revTPSS gives Sr3HfZr2O9 (space group P4/mmm) (+1% uniaxial strain along [001]) an energy relative to the unstrained cell of 1.196 meV/atom and a uniaxial stress, positive in tension of 3.022 GPa.